Computed values

[r2SCAN+rVV10 on rev-vdW-DF2 geometries] (0001) face of bare ruthenium, ordered monolayer of the phosphonic acid C6H7O3P (R-PO(OH)2 → RPO3* + H2, R = phenyl) (remark: not checked against measurements; a small difference, which magnifies errors): ΔE per added molecule (3.17 → 3.97 molecules/nm², ΔE < 0 favorable) = -3.4 eV, ΔE per added molecule (3.97 → 4.54 molecules/nm², ΔE < 0 favorable) = -2.2 eV
[HSE06-D3//r2SCAN+rVV10] SiH3(NMe2) adsorbed on fluorinated monoclinic HfO2(001), with 7.6 bridging F per nm², coverage 0.95 per nm², reacted: split into SiC2H8N (on Hf and O) and H (on Hf), 1 Si-H bond opened (remark: not checked against measurements; one of several forms of this termination; the surface is metastable, as it has a lower form; other products may be lower): reactive chemisorption energy, gas-phase reference (negative = exothermic) = -1.39 eV
[DFT-r2SCAN] fcc rhodium, Cu_Rh defect (remark: the same calculation in PBEsol missed its lab check): triply degenerate eigenvalue of the elastic dipole tensor (> 0 for dilatation of the crystal) = -2.7 eV
[ωB97M-V//ωB97X-D3(BJ)] gas-phase dissociation IrCp(N2) → IrCp + N2 (remark: not checked against measurements): bond strength (BDE, 0 K) = 1.37 eV